Simulation summary

Formula; System; Functional; Remark; Result
aqueous reaction in which the HO2⁻ anion oxidizes the germanium–silicon bond of the SiGe model cluster Ge(OH)2F-SiH3; 3 additional explicit water molecules, 1 M etchant, stepwise oxidation; ωB97M-V/SMD//B3LYP-D4; "this method missed its lab check; no saddle was found, so a constrained structure stands in for it"; electronic energy change from the separated reactants to the first transition state (forming the Ge-O bond) -44.6 kJ/mol
oxidative attack of HO2⁻ on the Ge–H bond of the germanium model cluster Ge(GeH3)F2-H in water; 3 additional explicit water molecules, 1 M etchant, stepwise oxidation; ωB97M-V/SMD//B3LYP-D4; "this method missed its lab check; no saddle was found, so a constrained structure stands in for it"; electronic energy change from the separated reactants to the first transition state (forming the Ge-O bond) -27.1 kJ/mol
Si-N acid hydrolysis in SiH2(NH2)-NHSiH3 (cluster model of H-rich nitride or polysilazane, etchant: H3O⁺, solvent: water); 3 additional explicit water molecules, 1 M etchant, associative mechanism; ωB97M-V/SMD//B3LYP-D4; "this method missed its lab check; no saddle was found, so a constrained structure stands in for it"; "electronic energy change from the separated reactants to the first transition state (forming the Si-O bond) -59.8 kJ/mol; E_elec rel. to isolated reactants (TS4, Si-N breaking) -88.7 kJ/mol"
Ge-H cleavage reaction between F⁻(aq) and the Ge(SiH3)2(OH)-H cluster model of SiGe; 3 additional explicit water molecules, 1 M etchant, associative mechanism; ωB97M-V/SMD//B3LYP-D4; "this method missed its lab check; no saddle was found, so a constrained structure stands in for it"; electronic energy change from the separated reactants to the first transition state (forming the Ge-F bond) -3.9 kJ/mol
H3PO4 pathway for Si–O cleavage of the SiO_xN_y model cluster Si(NHSiH3)(OSiH3)(OH)-OSiH3 in water; 3 additional explicit water molecules, 1 M etchant, associative mechanism; ωB97M-V/SMD//B3LYP-D4; "this method missed its lab check; no saddle was found, so a constrained structure stands in for it"; electronic energy change from the separated reactants to the first transition state (forming the Si-O bond) -17.4 kJ/mol
aqueous cleavage of the Ga-N bond of Ga(OH)2(H2O)-NHGa(OH)2(H2O) (a cluster model of GaN) by oxalic acid; 3 additional explicit water molecules, 1 M etchant, pathway in which the metal first binds the incoming group; ωB97M-V/SMD//B3LYP-D4; "this method missed its lab check; the vibrations don't confirm a saddle; includes the metal's uptake of water; the metal may hold too few waters; forms with a further bridge, which can be much lower, were left out"; electronic energy change from the separated reactants to the first transition state (forming the Ga-O bond) -82.1 kJ/mol
reaction of the H2PO4⁻ anion with SiF3–OSi(OH)3 (model compound for SiO2) that cleaves the Si–O linkage in water; 3 additional explicit water molecules, 1 M etchant, associative mechanism; ωB97M-V/SMD//B3LYP-D4; "this method missed its lab check; no saddle was found, so a constrained structure stands in for it"; electronic energy change from the separated reactants to the first transition state (forming the Si-O bond) -62.8 kJ/mol
Ga-N bond breaking by H3PO4(aq) in GaN modeled as a Ga(OH)2(H2O)-NHGa(OH)2(H2O) cluster; 3 additional explicit water molecules, 1 M etchant, pathway in which the metal first binds the incoming group; ωB97M-V/SMD//B3LYP-D4; "this method missed its lab check; no saddle was found, so a constrained structure stands in for it; includes the metal's uptake of water; the metal may hold too few waters; forms with a further bridge, which can be much lower, were left out"; electronic energy change from the separated reactants to the first transition state (forming the Ga-O bond) -77.3 kJ/mol
the aqueous cleavage of the Si-F bond of SiH2(SiH3)-F (a cluster model of silicon after a halogen's etch) by water (helped by HF); 3 further explicit waters, etchant at 1 mol/L, associative path; ωB97M-V/SMD//B3LYP-D4; "this method missed its lab check; no saddle was found, so a constrained structure stands in for it"; electronic energy change from the separated reactants to the first transition state (forming the Si-O bond) -12.6 kJ/mol
Ge wet-etch step modeled by Ge-Ge cleavage of the GeH2(OH)-GeH3 cluster with F⁻(aq); 3 additional explicit water molecules, 1 M etchant, associative mechanism; ωB97M-V/SMD//B3LYP-D4; "this method missed its lab check; no saddle was found, so a constrained structure stands in for it"; "electronic energy change from the separated reactants to the first transition state (forming the Ge-F bond) 31.3 kJ/mol; ΔE‡_elec (separated reactants → TS3, Ge–O bond formation) 49.1 kJ/mol"
reaction of the OH⁻ anion with GeH(GeH3)2–SiH3 (model compound for SiGe) that cleaves the Ge–Si linkage in water; 3 extra explicit H2O, [etchant] = 1 M, direct route, no adduct; ωB97M-V/SMD//B3LYP-D4; "this method missed its lab check; no saddle was found, so a constrained structure stands in for it"; electronic energy of the first transition state relative to the separated reactants (Ge-O forms and Ge-Si breaks) 56.3 kJ/mol
the aqueous oxidation of the Ga-Sb bond of GaCl2(H2O)-SbH2 (a cluster model of GaSb) by Br2; 3 further explicit waters, etchant at 1 mol/L, multistep oxidation; ωB97M-V/SMD//B3LYP-D4; "this method missed its lab check; no saddle was found, so a constrained structure stands in for it; includes the metal's uptake of water; the metal may hold too few waters"; "electronic energy of the first transition state relative to the separated reactants (Sb-Br forms and Br-Br breaks) -46.9 kJ/mol; ΔE‡_elec (separated reactants → TS2, Sb–Br bond formation) -217.5 kJ/mol"